DFT results

Calculations on Au-197 Mossbauer data on trigonal LaScAu₂Ga₂ in P3̄m1 with DFT-r2SCAN yield a Mössbauer quadrupole splitting of gold of 2.37 mm/s, an electric field gradient Vzz at Au of 22.3 ×10²¹ V/m² and an EFG asymmetry parameter η at the Au site of 0.00.
With DFT-r2SCAN, we obtain for the 193Ir Mössbauer spectrum of La5Ir4Sn10 in P4/mbm a Mössbauer quadrupole splitting of iridium of 1.44 mm/s, an electric field gradient Vzz at Ir of 8.20 ×10²¹ V/m² and an EFG asymmetry parameter η at the Ir site of 0.94.